Calculated properties

gas-phase reaction MnCp(CO)2(thf) → MnCp(CO)2 + THF, thf: tetrahydrofuran by PBE0-D3(BJ) → r(Mn-O), leaving ligand, reactant geometry 2.079 Å, total bond order to the leaving ligand (Wiberg-Mayer analysis) 0.25, relaxed force constant of the bond that breaks 108 N/m, net Bader charge on the leaving group in the reactant 0.06 e, electronic dissociation energy with fragments kept at their geometries in the reactant 121 kJ mol⁻¹
pristine β-Si3N4(0001), C atom (in C5H7O2; bonded to O and 2 C, and to N of the surface; one of 2 alike) of reacted acetylacetone (enol) (split into C5H7O2 (on N and Si) and H (on N)), adsorbed at a surface density of 0.67 × 10¹⁴ per cm² by r2SCAN+rVV10 (remark: the surface is metastable, as it has a lower form; other products may be lower) → C-O bond distance 1.49 Å, shortest C–C bond 1.52 Å, longest C–C bond 1.57 Å, d(C–N_surf) 1.49 Å, height along the surface normal, measured from the adsorbate-free slab's topmost heavy atom 1.0 Å
polar orthorhombic (Pca21) Hf0.5Zr0.5O2 with Lu on 12.5% of the cation sites and Ta on 12.5% of the cation sites, cell and ions relaxed to zero stress, single Hf12Zr12Lu4Ta4O64 SQS cell by HSE06 (remark: not checked against measurements) → lattice parameter a 5.262 Å, b-axis lattice parameter 5.051 Å, unit-cell parameter c 5.082 Å
an isolated pair of neutral Rb and Pt atoms, lowest electronic state found, spin-unrestricted by scalar-relativistic r2SCAN → net number of unpaired spins at a separation of 1.4 Å 1, net number of unpaired spins at a separation of 1.5 Å 1, net number of unpaired spins at a separation of 1.6 Å 1, net number of unpaired spins at a separation of 1.8 Å 1, net number of unpaired spins at a separation of 2 Å 1, net number of unpaired spins at a separation of 2.2 Å 1
the aqueous reaction HF + GaCl2(NH2)(H2O) → NH3 + GaFCl2(H2O), undissociated molecules at 1 mol/L in pure water, no explicit solvent by LC-ωPBE-D3(BJ)/SMD//B3LYP-D4 (remark: checked against only a few measurements; the continuum hydrates HF too weakly) → reaction free energy at 25 °C 20.6 kJ mol⁻¹
wurtzite-type AlN with boron on 25% of the cation sites, filling adjoining basal planes sequentially, Al36B12N48 supercell, zero stress by r2SCAN+rVV10 (remark: this method missed its lab check) → ε_xx^∞ (x ⊥ c) 4.26, high-frequency dielectric constant parallel to the c axis 4.35
the gas-phase reaction BCpCl2 → BCl2 + Cp by a collision-limit estimate on PBE0-D3(BJ) (remark: not checked against measurements) → log10 of the upper limit to the high-pressure-limit rate constant (s⁻¹) at 200 °C -18.8, log10 of the upper limit to the high-pressure-limit rate constant (s⁻¹) at 300 °C -12.1, log10 of the upper limit to the high-pressure-limit rate constant (s⁻¹) at 400 °C -7.5
monoclinic HfO2 in P2_1/c, Mo in an interstitial position (Mo_i), spin state with total moment 2 μB for defect charge +4 and 1 μB for defect charge +3 by DD-r2SCAN (remark: the spin is unsure; an unsure charge correction) → mass-weighted lattice relaxation ΔQ between the +4 and +3 charge states 1.95 amu^½ Å, largest shift in atomic position between the relaxed +4 and +3 charge states 0.08 Å
the gas-phase ligand exchange MoO2Cl2 + Al(CH3)3 → MoO2(CH3)Cl + Al(CH3)2Cl by PW6B95-D3(BJ)//ωB97X-D3(BJ) (remark: not checked against measurements) → reaction enthalpy ΔH_r (298 K) -51.7 kJ mol⁻¹
N(CH3)2 on CsCl-type RuSi(110) with mixed Ru/Si termination, surface cell area 0.97 nm² by rev-vdW-DF2 (remark: the surface itself rearranges) → surface work function at 6.2 adsorbates/nm² 3.46 eV, average net Bader charge on each adsorbate at 6.2 nm^-2 -0.70 e
amorphous TiO2 film surface with an areal OH density of 4.1/nm², inhibitor layer of pyridine (bound by pyridine + H* → C5H6N*), 1.46 nm² supercell by rev-vdW-DF2//r2SCAN+rVV10 (remark: r2SCAN+rVV10 missed its lab check on layers' densities and losses; one more molecule would fit; one patch of a glass that a learned potential made) → ΔE per molecule added, θ = 0.7 → 1.4 nm⁻² -0.97 eV, ΔE per molecule added, θ = 1.4 → 2 nm⁻² -0.71 eV
amorphous In-Ga-Zn oxide (In:Ga:Zn = 2:2:1), O atom (neighbours Ga at 1.84 Å (which has 4 O), Zn at 1.88 Å (4 O), In at 2.13 Å (5 O); 3.94 Å from the defect) at interstitial H (charge -1; as H on metal; nearest metals Zn at 1.7 Å, Ga at 1.7 Å, Ga at 3.1 Å, Ga at 3.4 Å and Zn at 3.5 Å) by HSE06 ΔSCF on r2SCAN geometries (remark: not checked against measurements; a learned potential made the glass; usually not the lowest form at this charge; without the cell's charged background, about 0.2 eV higher per unit of positive charge) → O 1s core-level shift (CLS) from the mean O binding energy in the pristine film -0.18 eV
a-SiOₓ (x = 1.5, Si44O66 model), reaction Si-O + H2O → Si-OH + H-O of one molecule with one Si-O bond, for one representative 1.63 Å Si–O bond, attacked Si coordinated by 4 O, leaving O by 2 Si, Si–O–Si angle 156° by r2SCAN+rVV10 (remark: the glass is a bond-switching model) → ZPE correction to the energy of the reactant complex (relative to the isolated molecule and pristine glass) 0.08 eV, zero-point energy correction to the transition-state energy relative to the free gas and the empty glass 0.01 eV, ZPE correction to the reaction energy (from the gas-phase molecule and pristine glass) 0.08 eV
Rh_5 adsorbed on NH-for-N substituted TiN(111) (the next N layer fully replaced by NH), unreacted with the surface by r2SCAN+rVV10 (remark: this method missed its lab check; a lower flat form between the capping groups may have been missed; rests on an intact structure that is metastable against reacting with the surface; an idealized termination) → energy of the heaped or upright form less the flat-lying form -2.27 eV
the reaction Ta(NH)Cl* → TaCl* + NH* on N-terminated ε-TaN(10-11) by harmonic transition-state theory on r2SCAN+rVV10//rev-vdW-DF2 (remark: the same calculation in rev-vdW-DF2 missed its lab check on barriers; the saddle has no imaginary mode on a rigid slab) → log10 of the rate constant of the forward reaction in s⁻¹ at 200 °C 3.3, log10 of the rate constant of the forward reaction in s⁻¹ at 300 °C 4.9, log10 of the rate constant of the forward reaction in s⁻¹ at 400 °C 6.0, log₁₀(k_−1/s⁻¹), reverse step, per site with θ = 1 for each reacting adsorbate, T = 300 °C 7.6
SiC (4H polytype, (0001) surface, one OH bound to each top Si), reaction OH* + aniline → NHPh* + H2O, 0.98 nm² supercell by rev-vdW-DF2//r2SCAN+rVV10 (remark: r2SCAN+rVV10 missed its lab check on barriers; a higher saddle may lie on the way; an unconfirmed saddle; on the hexagonally stacked one of this polytype's two terraces) → activation barrier from the adsorbed state 3.19 eV, transition-state energy relative to the separated reactants 2.64 eV